DFT results

Compound & Space group & Case & Functional & Remark & Result \\
\hline
(010)-oriented GaIn$_2$As$_2$Sb surface & Imm2 & slab thickness = 19.6 Å & HSE03 & - & calculated smallest direct gap 0.664 eV \\
BiGa$_2$Sb & P4mm & - & DFT (LDA) & - & calculated band gap 0.00 eV \\
In2Ga3PAs4 & Cm & Fe substituting for Ga (site 2 of 3), 1 in 9 & DFT-r2SCAN & doubtful & substitution energy 1.54 eV \\
In3AlGaAs5 & Cm & - & DFT-PBE & - & calculated band gap 0.15 eV \\